| Crystal | Space group | Case | Functional | Remark | ΔE$_f$ [eV/atom] |
|---|---|---|---|---|---|
| Mg$_5$TiSn$_2$ | C222, no. 21 | - | LDA | - | -0.12 |
| Cs2MgZnAg2Se4 | C222 | - | vdW-DF-cx | - | -0.85 |
| Ca$_2$Rh$_6$GaSnGe$_2$ | P$\bar{6}$m2, no. 187 | - | GGA-PBEsol | - | -0.64 |
| ZrRh$_2$Cu | P4/mmm, no. 123 | - | HSE | - | -0.78 |
| WPt4Al3 | P4/mmm | - | HSE | - | -0.84 |
| ordered AlSb$_{0.5}$As$_{0.5}$ | P$\bar{4}$m2, no. 115 | superlattice period 3 + 3 | PBEsol+D3(BJ) | doubtful: it includes the strain energy of another functional's geometry | -0.17 |
| Hf$_2$RuCu | Fm$\bar{3}$m, no. 225 | - | GGA-PBEsol | - | -0.38 |
| Ba2Sr2Ag4SbAs3 | Cm | - | AM05 | doubtful: it includes the strain energy of another functional's geometry | -0.83 |
| VTi$_2$SiC$_4$ | P3m1, no. 156 | - | RPA@r2SCAN | - | -0.04 |
| In$_2$MnHgF$_6$ | Fm$\bar{3}$m, no. 225 | - | rev-vdW-DF2 | doubtful: it includes the strain energy of another functional's geometry | -1.88 |
| PtAg$_5$ | P$\bar{6}$2m, no. 189 | - | HSE | doubtful: it includes the strain energy of another functional's geometry | -0.01 |
| Ga$_4$SnSb$_2$Te | I$\bar{4}$2m, no. 121 | - | GGA-PBEsol | - | -0.12 |